Simulation summary

NaMo3O4(PO4)3 (space group P-1) | r2SCAN+U | E_form: -2.25 eV atom⁻¹